DFT results

Crystal	Space group	Method	Net moment [μB per atom]
monoclinic Mo3SeI4	#12	r²SCAN	0.00